Within our DFT code (r²SCAN, Freysoldt), Si-doped AlGaN (30% Al, [Si] = 10^19 cm⁻³) grown at 750 °C with Δμ(N) = −1 eV is found to have a log10 of the free electrons per cm³ of 18.99 and a supersaturation of the donor of 0.490 eV.
Si-doped AlGaN (47% Al, [Si] = 10^19.1 cm⁻³) grown at 1300 °C with Δμ(N) = −1.1 eV was studied in our DFT code (r²SCAN, Freysoldt), where its log10 of the free electrons per cm³ equals 19.10, its log10 of the cation vacancies per cm³, bound ones included equals 15.47 and its supersaturation of the donor equals 0.0163 eV.
Si-doped AlGaN (33% Al, [Si] = 10^19.3 cm⁻³) grown at 1200 °C with Δμ(N) = −1 eV was studied in HSE (32% exact exchange) defect energies with charge neutrality, where its log10 of the free electrons per cm³ equals 19.24, its log10 of the cation vacancies per cm³, bound ones included equals 17.89 and its supersaturation of the donor equals 0.387 eV.
Within HSE (32% exact exchange) defect energies with charge neutrality, 10^17.6 cm⁻³ Si in AlGaN with 89.5% Al, grown at 1300 °C and Δμ(N) = −1.1 eV is found to have a log10 of the free electrons per cm³ of 17.08, a log10 of the fixed negative charges per cm³ of 17.12 and a supersaturation of the donor of -0.0743 eV.
Si-doped AlGaN (40% Al, [Si] = 10^17.9 cm⁻³) grown at 1300 °C with Δμ(N) = −1 eV was studied in VASP (PBEsol, Makov-Payne), where its log10 of the free electrons per cm³ equals 17.73, its log10 of the cation vacancies per cm³, bound ones included equals 3.887 and its supersaturation of the donor equals -1.45 eV.
Within VASP (PBEsol, Makov-Payne), 10^19 cm⁻³ Si in AlGaN with 86% Al, grown at 1300 °C and Δμ(N) = −1 eV is found to have a log10 of the free electrons per cm³ of 18.99, a log10 of the fixed negative charges per cm³ of 16.98 and a supersaturation of the donor of -0.0284 eV.